First-principles data

At the SevenNet-l3i5 (machine-learned potential) level, AlB2-type ZrB₂ (uniaxially strained by -2.4% along [11̄00], zero transverse strain) shows a lowest zone-center optical phonon frequency (negative if imaginary) of 349.9 cm⁻¹.
According to HISS, MnGaSi (space group No. 139) (-2% (001) biaxial strain) has a density of states within about 0.2 eV of the Fermi energy of 0.172 states/eV per atom, a strain energy of 13.00 meV/atom and a mean in-plane stress σ_∥ (positive = tensile) of -8.283 GPa.
According to PET-OMat-S (machine-learned potential), Ru₄Zr₃Ge (space group No. 229) has a ΔH_f of -0.59 eV/atom.
According to HSE06, Mg2ScWS3O3 (space group P1) has a volume of 15.7 Å3/atom.
According to PET-OMat-S (machine-learned potential), K4SiCN4 (space group C2/m) has a G_Hill of 11.13 GPa, a VRH-averaged elastic modulus E of 29.29 GPa, a maximum zone-centre vibrational frequency of the computational cell of 1939 cm⁻¹, a polycrystalline Poisson's ratio ν (Hill average) of 0.315, a speed of sound (longitudinal, polycrystalline) of 4.544 km s⁻¹ and a S-wave velocity of the polycrystalline material of 2.360 km s⁻¹.
According to r2SCAN, KCaClBr₂ (space group No. 63) has a computed energy gap of 5.20 eV.
According to PBEsol, Li₂GeSe₃ (space group No. 44) has a lowest zone-center optical phonon frequency (negative if imaginary) of 38.97 cm⁻¹.
At the PBEsol level, Sr5N2S2 (space group C2/m) shows a bulk elastic modulus of 53 GPa.
According to MACE-MPA-0+D3(BJ) (machine-learned potential), Cu2InAlTeSe3 (space group P1) has a volume of 24.2 Å3/atom.
According to r2SCAN, LiHgSBr (space group No. 156) has a calculated density of 5.090 g/cm³, a nearest-neighbor distance averaged over all atoms of 2.501 angstrom, an a of 4.227 angstrom, a c-axis length of 6.736 angstrom and a mean Hg-site bond distance (CN = 4) of 2.620 angstrom.
According to HSEsol, BaMgGa₃ (space group No. 22) has a computed energy gap of 0.00 eV.
According to PBEsol, Cu₃AsTe₄ (space group No. 121) has a ΔH_f of 0.01 eV/atom.
At the r2SCAN level, Zr₂TaC₃ (space group No. 71) shows an electrical resistivity at 300 K of 18.5 μΩ cm.
According to r2SCAN, In₂Ga₃As₂Sb₃ (space group No. 160) (-0.5% (101̄0) biaxial strain) has a lowest zone-center optical phonon frequency (negative if imaginary) of 30.29 cm⁻¹.
At the PBEsol level, SnZrI₄Cl₂ (space group No. 2) shows a mean nearest-neighbour (NN) separation for iodine of 2.843 angstrom.
According to r2SCAN, Sc₂C (space group No. 141) has a density of states within about 0.2 eV of the Fermi energy of 0.467 states/eV per atom.